harmonic transition-state theory on optB88-vdW//rev-vdW-DF2 predicts that the reaction cyclo[C(CHC)CHCHCHCH]* → CHCHCHC(CH)CHC* on Ru(0001) precovered with 2.0 CN per nm² (1.02 nm² cell) (remark: the same calculation in rev-vdW-DF2 missed its lab check on clean surfaces' barriers) has a 200 °C forward rate constant, log10(k/s⁻¹) of 2.2, a 300 °C forward rate constant, log10(k/s⁻¹) of 4.1, a 400 °C forward rate constant, log10(k/s⁻¹) of 5.4 and a log10 k_r (s⁻¹) for the reverse reaction at 300 °C of 8.7.
harmonic transition-state theory on r2SCAN+rVV10//rev-vdW-DF2 gives the reaction Ti(C2H5)CpCl2* → TiCpCl2* + C2H5* on Al-terminated γ-TiAl(110) (remark: the same calculation in rev-vdW-DF2 missed its lab check on barriers; the energy of spin polarization is rev-vdW-DF2's; the program warned about an electronic state; the barrier may be far too high, as the path may not begin at the reactant's lowest pose; the slab's lower magnetic state isn't used) a 200 °C forward rate constant, log10(k/s⁻¹) of -1.7, a 300 °C forward rate constant, log10(k/s⁻¹) of 1.0, a 400 °C forward rate constant, log10(k/s⁻¹) of 2.9 and a lg(k_rev/s⁻¹) at 300 °C, site-normalised, unit coverages of -4.4.
harmonic transition-state theory on r2SCAN+rVV10//rev-vdW-DF2 gives the reaction tmeda* → CH3N(CH2)CH2CH2N(CH3)CH3* + H* on Co/Si-terminated CoSi(100) (tmeda: tetramethylethylenediamine) (remark: the same calculation in rev-vdW-DF2 missed its lab check on barriers; the slab's lower magnetic state isn't used) a 200 °C forward rate constant, log10(k/s⁻¹) of 6.0, a 300 °C forward rate constant, log10(k/s⁻¹) of 7.2, a 400 °C forward rate constant, log10(k/s⁻¹) of 8.0, a lg(k_rev/s⁻¹) at 300 °C, site-normalised, unit coverages of 8.6 and a log₁₀ of the surface reaction probability per collision from the gas phase at 300 °C of 0.0.
harmonic transition-state theory on RPBE//rev-vdW-DF2 predicts that the reaction RhCp(CO)2* + O* → Rh(CO)2* + cyclo[CH(O)CHCHCHCH]* on Rh(111) (remark: only an estimate, as no saddle converged) has a log10(k_f/s⁻¹) at 200 °C, per site at unit coverages of -13.2, a log10(k_f/s⁻¹) at 300 °C, per site at unit coverages of -8.7, a log10(k_f/s⁻¹) at 400 °C, per site at unit coverages of -5.6 and a lg(k_rev/s⁻¹) at 300 °C, site-normalised, unit coverages of -1.3.
harmonic transition-state theory on optB88-vdW//rev-vdW-DF2 gives Ir–C₂H₄ bond cleavage in adsorbed Ir(C₂H₄), giving Ir* + C₂H₄*, on Ir(111) (remark: the same calculation in rev-vdW-DF2 missed its lab check on barriers) a 200 °C forward rate constant, log10(k/s⁻¹) of 0.3, a 300 °C forward rate constant, log10(k/s⁻¹) of 2.3, a 400 °C forward rate constant, log10(k/s⁻¹) of 3.7 and a lg(k_rev/s⁻¹) at 300 °C, site-normalised, unit coverages of 8.9.
harmonic transition-state theory on RPBE//rev-vdW-DF2 gives the reaction Al(Me-amd)(CH3)2* → Al(CH3)2* + Me-amd* on Cu(111) (Me-amd: N,N'-dimethylacetamidinate) (remark: the reactant is unbound in this method, so this means little) a 200 °C forward rate constant, log10(k/s⁻¹) of 10.6, a 300 °C forward rate constant, log10(k/s⁻¹) of 11.2 and a 400 °C forward rate constant, log10(k/s⁻¹) of 11.7.
harmonic transition-state theory on r2SCAN+rVV10//rev-vdW-DF2 gives the reaction SiHI3* → SiI3* + H* on Si-terminated tetragonal MoSi2(112) (remark: the same calculation in rev-vdW-DF2 missed its lab check on barriers; a pose with a barely broken bond is lower; further bonds break past the saddle) a 200 °C forward rate constant, log10(k/s⁻¹) of 10.6, a 300 °C forward rate constant, log10(k/s⁻¹) of 11.1 and a 400 °C forward rate constant, log10(k/s⁻¹) of 11.4.
harmonic transition-state theory on RPBE//rev-vdW-DF2 predicts that the reaction SiHF3* → SiF3* + H* on Si-terminated NiSi2(111) has a 200 °C forward rate constant, log10(k/s⁻¹) of 3.9, a 300 °C forward rate constant, log10(k/s⁻¹) of 5.2, a 400 °C forward rate constant, log10(k/s⁻¹) of 6.2, a lg(k_rev/s⁻¹) at 300 °C, site-normalised, unit coverages of 2.3 and a log₁₀ of the surface reaction probability per collision from the gas phase at 300 °C of -10.9.
harmonic transition-state theory on optB88-vdW//rev-vdW-DF2 predicts that the elementary step CH₃NH* + * → CH₃* + NH* on Mo(111) (remark: the same calculation in rev-vdW-DF2 missed its lab check on barriers) has a 200 °C forward rate constant, log10(k/s⁻¹) of -2.4, a 300 °C forward rate constant, log10(k/s⁻¹) of 0.3, a 400 °C forward rate constant, log10(k/s⁻¹) of 2.3 and a lg(k_rev/s⁻¹) at 300 °C, site-normalised, unit coverages of -5.2.
harmonic transition-state theory on optB88-vdW//rev-vdW-DF2 predicts that the reaction Ti(N(CH3)2)2Cl* + Al(CH3)2Cl2* → Ti(N(CH3)2)2(CH3)Cl* + Al(CH3)Cl2* on Al-terminated Al3Ti(110) (remark: the same calculation in rev-vdW-DF2 missed its lab check on barriers; only an estimate, as no saddle converged) has a log10(k_f/s⁻¹) at 200 °C, per site at unit coverages of -3.7, a log10(k_f/s⁻¹) at 300 °C, per site at unit coverages of -1.1, a log10(k_f/s⁻¹) at 400 °C, per site at unit coverages of 0.8 and a lg(k_rev/s⁻¹) at 300 °C, site-normalised, unit coverages of 0.7.
harmonic transition-state theory on r2SCAN+rVV10//rev-vdW-DF2 predicts that the elementary step SiH₂I₂* → SiHI₂* + H* on the Si-terminated (011) surface of IrSi (axes b < a < c) (remark: the same calculation in rev-vdW-DF2 missed its lab check on barriers; it probably has a faster way to split) has a 200 °C forward rate constant, log10(k/s⁻¹) of 12.3, a 300 °C forward rate constant, log10(k/s⁻¹) of 12.3, a 400 °C forward rate constant, log10(k/s⁻¹) of 12.3, a lg(k_rev/s⁻¹) at 300 °C, site-normalised, unit coverages of -5.3 and a log₁₀ of the surface reaction probability per collision from the gas phase at 300 °C of 0.0.
harmonic transition-state theory on r2SCAN+rVV10//rev-vdW-DF2 gives the reaction CH3CCH* → CH3CC* + H* on Al-terminated RuAl(100) (remark: the same calculation in rev-vdW-DF2 missed its lab check on barriers; the program warned about an electronic state) a 200 °C forward rate constant, log10(k/s⁻¹) of 6.2, a 300 °C forward rate constant, log10(k/s⁻¹) of 7.5 and a 400 °C forward rate constant, log10(k/s⁻¹) of 8.4.